We ran r2SCAN+D3(BJ) on a 2D sheet of orthorhombic ZrSnS$_{3}$Se (Pmn2$_{1}$) (thickness of 3 layers) (remark: doubtful) and found that its ionization potential is 6.60 eV.

We ran DFT-HSE06 on a (100)-oriented surface of tetragonal MoRh$_{4}$Pt$_{4}$ (I4/mmm) (film thickness 16.3 Å) (remark: doubtful: it includes the strain energy of another functional's geometry) and found that its surface energy is 2.54 J/m².

We ran BEEF-vdW on a substitutional Fe impurity at the Co site in L21 MnCo$_{2}$Al (substituted fraction x = 1/16) (remark: doubtful) and found that its density of states within about 0.4 eV of the Fermi level is 0.713 states/eV per atom, its spin polarisation near the Fermi level is 56.68 %, its net spin moment of the cell is 31.2 μB and its largest spin moment on one atom is 2.747 μB.

We ran DFT (LDA) on cubic Ti$_{4}$H$_{3}$F$_{5}$ (P$\bar{4}$3m) and found that its density of states within about 0.4 eV of the Fermi level is 0.630 states/eV per atom.

When a neutral Cd vacancy defect (site 1 of 2) in orthorhombic Mg$_{3}$Cd$_{3}$Zn$_{2}$O$_{8}$ (Amm2) (simulation box of 32 atoms) is calculated with DFT-r2SCAN, the mean outward shift of the defect site's first shell of neighbours is 0.090 Å and the largest shift of a host atom is 0.160 Å.

When a substitutional Ta impurity at the Hf site (9-fold site) in monoclinic Hf$_{3}$CuGa$_{3}$ (C2/m) (16.7% Ta-doped) is calculated with DFT-r2SCAN, the lattice constant a is 9.975 Å, the lattice constant b is 3.900 Å, the lattice constant c is 12.98 Å, the mean distance from the doped site to its 9 nearest neighbours is 2.821 Å and the change in volume per atom is -1.942 %.

When a substitutional Mn impurity at the Ru site in rhombohedral Ru$_{2}$FeAl (R$\bar{3}$m) (substituted fraction x = 1/16) is calculated with DFT-HSE06 (remark: doubtful), the substitution energy is 0.21 eV.

We ran DFT-HSE06 on a (110)-oriented surface of tetragonal Nb$_{8}$Rh (I4/mmm) (film thickness 6.8 Å) and found that its density of states within about 0.2 eV of the Fermi level is 0.841 states/eV per atom.

We ran DFT-PBEsol on orthorhombic CoNiGe$_{2}$ (Pmn2$_{1}$) and found that its formation energy is -0.35 eV per atom.

We ran BLYP on InTeS2 (R-3m) (remark: doubtful: it includes the strain energy of another functional's geometry) and found that its formation energy is -0.20 eV per atom.

We ran HISS on Zn substituting for Ga in CaRh2GaSi (P4/nmm) (1 in 6) and found that its density of states within about 0.4 eV of the Fermi level is 0.249 states/eV per atom.

We ran DFT-PBEsol on a slab cut parallel to the (110) plane of MgMnRhPt (~9 Å thick, outermost Mg replaced by Cd) and found that its mean distance to the nearest neighbour is 2.604 Å, its height between the outermost atoms is 7.329 Å and its distance from a replaced site to the nearest atom of the rest of the film is 2.732 Å.